DFT results

Sr2Fe2OS2Cl2 [I4/mmm, tetragonal], uniaxial strain ∥ [001]: +1% / hybrid DFT (HSE06) / magnetic moment per atom: 0.89 μB/atom
Mn2NiPt9 [P-3m1, trigonal], biaxially strained by +0.8% in the (0001) plane / DFT (PBEsol) / magnetic moment per atom: 0.78 μB/atom
VSe2 [R3m, rhombohedral], under 3 GPa / MGGAC / magnetic moment per atom: 0.33 μB/atom
BaCu3O4 [Cmmm], +2% biaxial strain in the (010) plane / hybrid DFT (HSE06) (remark: doubtful) / magnetic moment per atom: 0.12 μB/atom
HfRu2Cd [P4/mmm, tetragonal] / DFT (PBEsol) / magnetic moment per atom: 0.12 μB/atom
Cr3FeAl4 [P4/mmm, tetragonal] / MS-B86bl (remark: not the ground state) / magnetic moment per atom: 1.28 μB/atom
Cu2CrScO4 [C2/m] / hybrid DFT (HSE06) / magnetic moment per atom: 0.00 μB/atom
V2MoS5Te [P3m1, trigonal] / r2SCAN+rVV10 / magnetic moment per atom: 0.21 μB/atom
TiFe4Pd [F-43m] / r2SCAN+SOC (remark: doubtful) / magnetic moment per atom: 1.56 μB/atom
Sc2Ni2Te [P-6m2], on the lattice of Y2Ni2Te / LDA+U+SOC / magnetic moment per atom: 0.04 μB/atom
FeNi5 [P-6m2, hexagonal] / DFT-LDA / magnetic moment per atom: 0.84 μB/atom
MnAgZnIn [P4mm, tetragonal], uniaxial strain ∥ [110]: -1.5% / DFT (PBEsol) (remark: doubtful: it relaxed to a cell whose proportions differ from the given one's by over 8%) / magnetic moment per atom: 0.69 μB/atom
PtNi4 [I4/m, tetragonal] / DFT (r2SCAN) / magnetic moment per atom: 0.69 μB/atom
FePtCu2 [P4mm, tetragonal], using the FeNiCu2 cell parameters / TM / magnetic moment per atom: 0.69 μB/atom
CrSnO2 [P6_3/mmc, hexagonal] / hybrid DFT (HSE06) / magnetic moment per atom: 0.74 μB/atom
Fe5Ir [C2/m, monoclinic] / mBEEF / magnetic moment per atom: 2.39 μB/atom